Computed values

CuCd2GaS4 [No. 121] was studied in r2SCAN, where its total magnetic moment per atom equals 0.0 Bohr magnetons per atom.
Cu2GeTeS2 [Imm2] was studied in HSE06, where its theoretical smallest direct band-gap energy E_g,dir equals 1.27 eV, its theoretical energy gap including spin-orbit interaction equals 1.07 eV, its ρ equals 5.10 g/cm³ and its energy above the lowest-energy combination of other phases equals 7 meV per atom.
Within r2SCAN, Mg3Ge2O5(OH)4 [No. 157] is found to have a total magnetic moment per atom of 0.0 Bohr magnetons per atom.
the (20-21) BaIn2Ge2 surface [No. 164] was studied in PBEsol, where its specific surface energy equals 0.6 J/m2.
Within r2SCAN, BaMoTeO5F2 [No. 14] is found to have a shear modulus G of 21 GPa and a Young's modulus E of 54 GPa.
Within r2SCAN, ZrNbRh6 [No. 194] is found to have a bulk modulus B_0 of 252 GPa.
Within r²SCAN, Reuss's bound at 300 K, CoNiSi4 [No. 166] is found to have a B_R (300 K, r2SCAN) of 180.2 GPa.
Within HSE06, RaF2 [Fm-3m] is found to have a theoretical bandgap of 7.9 eV.
Hf2ZrZnN [No. 63] was studied in r2SCAN, where its total magnetic moment per atom equals 0.0 Bohr magnetons per atom.
CuHg2AlS4 [No. 82] was studied in HSE06, where its a-axis lattice thermal conductivity at 300 K (BTE, HSE06) equals 1.36 W m-1 K-1, its lattice thermal conductivity κ_b at 300 K from HSE06 BTE calculations equals 1.36 W m-1 K-1, its phonon thermal conductivity along c at 300 K from Boltzmann transport calculations with the HSE06 hybrid functional equals 1.32 W m-1 K-1, its cutoff MFP giving half of the total lattice thermal conductivity at 300 K by the BTE with the HSE06 hybrid functional equals 87.2 nm, its orientation-averaged phonon thermal conductivity at 300 K excluding phonon-isotope scattering (BTE with the HSE06 hybrid functional) equals 1.35 W m-1 K-1 and its proportion of heat-carrying phonon scattering due to 4-phonon interactions at 300 K (Peierls-Boltzmann equation, HSE06 hybrid functional) equals 29.9 %.
Y4Zn2O [No. 12] was studied in r2SCAN, where its E_f equals -1.1 eV/atom.
Within TASK, KZnPO4 (potassium zinc orthophosphate) [No. 33] is found to have a theoretical E_g^dir − E_g (TASK) of 0.00 eV.
Within r²SCAN, for the best-conducting or the mean polarisation, NdCu2Si2 [No. 139] (remark: above a zero of ε1 at 1.11 eV that is too damped to count) is found to have a lowest plasmon energy for the most conductive or the average polarisation of 15.73 eV.
Within HSE06, Cd3PI2Cl [No. 6] (carriers: both) is found to have a HSE06 hole complexity factor of 1.9, an assured hole complexity factor calculated with the HSE06 hybrid functional of 1.9, a min[E_VB1(k) − E_VB2(k)] for the top two valence bands near the VBM (HSE06) of 0.11 eV and an average effective mass of the heavier carrier (HSE06) of 0.693 mₑ.
Within PBEsol, the (10-1) Y4Ga2O surface [No. 11] is found to have a specific surface energy of 1.0 J/m2.
double perovskite Sr2ScTaO6 [No. 14] was studied in Boltzmann equation in r²SCAN, where its coherence fraction κ_C/(κ_P + κ_C) at 300 K from r2SCAN BTE calculations equals 17.19 %, its ratio of maximum to minimum directional lattice thermal conductivity at 300 K from the Boltzmann transport equation with the r2SCAN functional equals 1.10, its lattice thermal conductivity along the least conductive direction at 300 K (r2SCAN) equals 3.21 W m-1 K-1, its r2SCAN Boltzmann-equation mean phonon linewidth relative to frequency at 300 K equals 2.88 % and its direction-averaged lattice contribution to the thermal conductivity at 300 K from Boltzmann transport theory at the r2SCAN level equals 3.35 W m-1 K-1.
Mg7Au2Sn [No. 139] was studied in r2SCAN, where its E_f equals -0.4 eV/atom.
IrGa2 [No. 225] was studied in r²SCAN+rVV10, for the best-conducting or the mean polarisation (remark: above a zero of ε1 at 5.56 eV that is too damped to count), where its lowest plasmon energy for the most conductive or the average polarisation equals 15.79 eV.
Within r2SCAN, the (11-1) Ti8ON3 surface [No. 12] is found to have a specific surface energy of 1.9 J/m2.
Cs2Ag2TiS4 [No. 132] was studied in r²SCAN+rVV10, where its total magnetic moment per atom equals 0.0 Bohr magnetons per atom.
Within revTPSS, MoPd7 [I4/mmm] is found to have a theoretical bandgap of 0.0 eV.
the (100) Sc4Ni4Ge7 surface [No. 139] (spin polarisation off) was studied in r2SCAN, where its specific surface energy equals 1.4 J/m2.
Cu3Ta2O8 [No. 2] was studied in r²SCAN+U, where its bulk modulus B_0 equals 129 GPa.
Within a model fitted to full electron-phonon transport (PBEsol, on bands fitted to HSE06's, with spin-orbit coupling), MgBeTe2 [I-42d] is found to have a maximum p-type power factor (direction-averaged, from a model fitted to full matrix elements) of 10 μW/(cm K²).